Calculated properties

Task: estimate the r²SCAN on HSE06 geometries result for a vacancy of O next to a vacancy of Zn in wurtzite ZnO (P63mc) (charge +2, spin 1, about Cs symmetry, nucleus: Zn with 4 O at 1.94 to 2.01 Å, 2.01 Å from the atom with the most spin, mean of 2 alike, the higher in isotropic coupling's size of 2 such).
Answer: zinc-67 nuclear quadrupole coupling constant (NQCC) 11.3 MHz and site spin magnetisation (Voronoi-cell integration) 0.017 electrons